Calculated properties

| Compound | Space group | Case | Theory | Remark | Result |
|---|---|---|---|---|---|
| HfO2 | Pca21 | Al on Hf's site next to Ti on Hf's site, in its lowest form at each charge | HSE06 | the pair may not be bound; the supercell may bias an open shell's anisotropy; not checked against measurements | algebraically smallest eigenvalue of P_ij, the elastic dipole tensor, in the -3 charge state with E_F at the valence-band edge (positive if the crystal expands) -0.8 eV; median eigenvalue of P_ij for q = -3 and E_F = E_v (positive = lattice expansion) 3.4 eV; elastic dipole tensor, max. principal value (q = -3, E_F at VBM, > 0 for expansion) 12.3 eV |
| wurtzite GaN | P63mc | P on N's site next to interstitial Li, in its lowest form at each charge | HSE06 | not checked against measurements | algebraically smallest eigenvalue of P_ij, the elastic dipole tensor, in the +1 charge state with E_F at the valence-band edge (positive if the crystal expands) 22.4 eV; median eigenvalue of P_ij for q = +1 and E_F = E_v (positive = lattice expansion) 23.9 eV; elastic dipole tensor, max. principal value (q = +1, E_F at VBM, > 0 for expansion) 24.5 eV |